Computed values

Q: What does DFT-PBEsol give for a neutral Ti vacancy in TaTi4C5 in I4/m (30-atom cell, from the pure elements)?
A: The formation energy is 8.32 eV.

Q: What does DFT-r2SCAN give for neutral Pt_Ni (site 2 of 3) in Ru₃PtNi₃Ge₄ in P3m1, no. 156 (pure-element reservoirs, 33-atom supercell)?
A: The formation energy is 0.29 eV.

Q: What does DFT-HSE06 give for neutral Ru_La in SrLaRu₂Ge₂ in P4mm, no. 99 (pure-element reservoirs, 24-atom supercell) (remark: doubtful: it includes the strain energy of another functional's geometry)?
A: The formation energy is 4.28 eV.

Q: What does OFR2 give for a neutral In interstitial in Mg2HfIn in P4/mmm (32-atom cell, from the pure elements) (remark: doubtful: it includes the strain energy of another functional's geometry)?
A: The formation energy is 1.95 eV.